Calculated properties

formula	space group	functional	λ_dip (reflectance) [nm]	reflectance at the dip minimum [%]
tetragonal CaY2GeC	P4/mmm	r2SCAN meta-GGA	460	39
tetragonal YPdZnSi2	I-4m2	r2SCAN meta-GGA	500	43
tetragonal Ca2Cu4GaSn3	P-4m2	r2SCAN meta-GGA	480	39
orthorhombic La2Pd5	Cccm	r2SCAN meta-GGA	520	43
tetragonal LaNiSi	I4_1md	r2SCAN meta-GGA	460	39
monoclinic TiTaMo	Cm	r2SCAN meta-GGA	480	52
tetragonal La2Ir3AuGa4	P-4m2	r2SCAN meta-GGA	580	49
trigonal Li13Sn5	P-3m1	r2SCAN meta-GGA	540	32
orthorhombic ScHf2N2	Immm	r2SCAN meta-GGA	580	40
LaCo2Al10	Cmcm	r2SCAN meta-GGA	490	59
hexagonal Ti2NiP2	P6_3/mmc	r2SCAN meta-GGA	540	46
Nd2RhSi3	P6/mmm	r2SCAN meta-GGA	410	41